First-principles data

The etch step *WOF2 + *F → WOF3(g) (the W is an adatom, and takes F from the terrace) on (110) surface of tungsten carrying 8.0 F per nm² on the terrace (surface area of 1.13 nm² per cell) was studied in rev-vdW-DF2//r2SCAN+rVV10 (remark: not checked against measurements; a higher saddle may lie on the way; the open-shell product is less sure; the saddle may be that of another motion), where its overall barrier (largest rise from any state to a later one, desorption included) equals 3.84 eV.

cyclo[CCH(O)CCHCHCH]* → CCHCHCHCCHO* on Mo(111) was studied in optB88-vdW//rev-vdW-DF2 (remark: the same calculation in rev-vdW-DF2 missed its lab check), where its activation barrier from the adsorbed reactant equals 0.86 eV.

The reaction Si-H + H2 → Si-H + H2 of one molecule with one Si-H bond in amorphous H12Si108 (a-Si:H, 10 at.% H) (at one 1.5 Å bond picked as typical, with the attacked Si bonded to H at 1.50, Si at 2.33, Si at 2.35 and Si at 2.48 Å, and the leaving H to 1 Si, with the molecule beside it, before it reacts) was studied in r2SCAN+rVV10 (remark: a learned potential made the glass), where its distance from the attacked Si to the leaving H equals 1.50 Å, its distance from the attacked Si to the molecule's attacking H equals 3.02 Å, its distance from the molecule's attacking H to the transferred H equals 0.75 Å and its distance from the leaving H to the transferred H equals 2.12 Å.

Within DFT (LDA), wurtzite MgO with 5 Be for Mg in 16 formula units (relaxed to zero stress, lowest-energy configuration sampled) (remark: not checked against measurements; the rock-salt cell is probably only metastable; the wurtzite cell's phonons weren't tested) is found to have an energy relative to the rock-salt phase of -53.0 meV per formula unit.

A surface Si atom (bonded to 3 Si and 4 Ti, and to Ru of the adsorbate; 0.7 Å below the adsorbate-free surface's top heavy atom) beside intact adsorbed RuO4 on bare C54-phase TiSi2(001) (areal coverage of 0.64 per square nanometer) was studied in RPBE ΔSCF on r2SCAN+rVV10 geometries (remark: its lab check passed, but had no case like this; the thin slab distorts; the surface is metastable, as it has a lower form; partly dissociated, with a bond stretched by over 18%; at best metastable, as a reacted form is lower; a bond of the surface opens), where its core-level Si 2p3/2 binding energy (from the Fermi level, calibrated to one measured line) equals 99.03 eV and its core-level Si 2p3/2 binding-energy shift (relative to the substrate's own line) equals -0.05 eV.

the reaction CH3CH2OH* → CH2CH2OH* + H* on Ru(0001) was studied in rev-vdW-DF2 (remark: this method missed its lab check), where its activation barrier from the adsorbed reactant equals 0.59 eV and its energy of the transition state relative to the gas-phase reactant equals -0.24 eV.

Within HSE06 ΔSCF on r2SCAN geometries, an O atom (neighbours Zn at 1.91 Å (which has 4 O), Ga at 1.94 Å (4 O), Zn at 1.95 Å (4 O), Zn at 2.00 Å (3 O); 2.83 Å from the defect) at an O vacancy holding one H (charge +1; as H on metal; the missing O was bonded to 4 Zn; nearest metals Zn at 1.8 Å, Zn at 1.9 Å, Zn at 1.9 Å, Zn at 2.7 Å and Ga at 3.8 Å) in amorphous Ga-Zn oxide (Ga:Zn = 1:5) (remark: not checked against measurements; a learned potential made the glass; without the cell's charged background, about 0.2 eV higher per unit of positive charge) is found to have a core-level O 1s binding-energy shift (relative to its element's mean in the defect-free film) of 0.86 eV.

the Al surface vacancy on Al-terminated D0_22-Al3Hf(112) (topmost atoms moved to the most favorable positions found, as-cut periodicity retained) was studied in PBEsol + transition-state theory with r2SCAN vibrations (remark: the same calculation in r2SCAN missed its lab check on pure metals' adatoms; its lowest form is Hf vacancy plus Hf on Al's site), where its log10 of the defect's own diffusion coefficient in cm²/s at 300 °C (along [11-1]) equals -17.0, its log10 of the surface mass-transport diffusivity δD in cm³/s at 100 °C (along [11-1], stoichiometric crystal) equals -46.2, its log10 of the surface mass-transport diffusivity δD in cm³/s at 300 °C (along [11-1], stoichiometric crystal) equals -32.8 and its log10 of the surface mass-transport diffusivity δD in cm³/s at 400 °C (along [11-1], stoichiometric crystal) equals -29.1.